Simulation summary

Formula  Space group  System  Functional  Remark  Result
BaCo2F6  P-31m  +0.8% uniaxial strain along [11-20]  MACE-MPA-0 (machine-learned potential)  -  elastic strain energy 0.156 meV atom⁻¹; longitudinal stress in uniaxial tension (+) or compression (−) 0.375 GPa
AgAl3As2Se2  P-4m2  -  DFT (PBEsol)  -  electron effective mass m* 0.12 m0
cubic NaMgIrH₆  F4̄3m, No. 216  -  DFT-LDA  -  mean clamped-ion dielectric constant 4.488; n∞ (orientational average) 2.119; extraordinary minus ordinary refractive index 0.000
monoclinic CsTlIn₂I₄  P2/m, No. 10  -  LAK  -  computed Eg 2.26 eV
SbSeCl  C2/m  +2% biaxial strain in the (100) plane  PET-MAD-S 1.6+D3(BJ) (machine-learned potential)  -  frequency of the lowest Γ-point optical mode (negative values denote imaginary frequencies) 24.74 1/cm
monoclinic Cu₂CdSiS₂Te₂  C2, No. 5  +2% uniaxial strain along [001]  BEEF-vdW  -  cell volume per atom 24.5 Å³ per atom
Mo6ZnSi  Pm-3  -  HSE03  -  cell volume per atom 14.6 Å³ per atom
InGa4Sb5  Imm2  on the lattice of InAl4Sb5  HSE06 hybrid DFT  -  computed Eg 0.43 eV
rhombohedral ordered Mg₀.₂₅Cd₀.₇₅S₀.₅Se₀.₅  R3m, No. 160  -  DFT (PBEsol)  without LO-TO splitting  maximum zone-center phonon frequency (no LO-TO splitting) 294 1/cm
cubic Ca₃AuN  Pm3̄m, No. 221  -2.4% uniaxial strain along [001]  optB88-vdW  -  DOS within ~0.2 eV of EF 0.507 states/eV per atom; elastic strain energy 4.887 meV atom⁻¹; longitudinal stress in uniaxial tension (+) or compression (−) -2.943 GPa
rhombohedral Cd₃Al₂Te₆  R3, No. 146  -  DFT (PBEsol)  -  second-order elastic constant C13 18.96 GPa; second-order elastic constant C33 66.21 GPa; second-order elastic constant C44 12.85 GPa; νH 0.299; polycrystalline longitudinal elastic wave velocity vl 2.944 km/s; polycrystalline shear wave velocity 1.575 km/s
tetragonal YGa₄N₅  I4/m, No. 87  on the lattice of ScGa4N5  HSE06 hybrid DFT  -  computed lowest direct band-gap energy E_dir 2.798 eV